When the reaction C4H9O2* + H* → C4H10O2 at a full inhibitor layer of butanal (bound by butanal + H* → C4H9O*; 3.0 per nm²) on hydroxylated monoclinic ZrO2 (-111) surface with a bridging OH density of 4.5 nm⁻² (in-plane cell area 1.33 nm²) is calculated with transition-state theory on optB88-vdW//r²SCAN+rVV10 (remark: r2SCAN+rVV10 missed its lab check on layers' densities and losses; the reference surface relaxed to a lower form), the Arrhenius activation energy for the forward reaction (250 °C) is 0.80 eV, the log10 of the first-order rate constant of the forward reaction in s⁻¹ at 250 °C is 4.7, the log10 of the back-reaction rate constant in s⁻¹ at 250 °C is 11.2, the Arrhenius-form activation energy for release of the gaseous product from the surface at 250 °C is 1.76 eV and the log10(k_des/s⁻¹) of the gaseous product at 250 °C is 1.8.